Ho2O3 (C2/m) by r2SCAN (remark: 4f levels left out) → hydrostatic pressure coefficient of the energy gap 11.8 meV/GPa, calculated band gap volume deformation potential -1.92 eV, calculated dE_g^dir/d ln V -1.73 eV, bulk modulus 162 GPa; vs lab value: Ho2O3 (Mn2O3 type, Ia-3): bulk modulus 134.68 GPa (polycrystal, 298 K, adiabatic, resonance)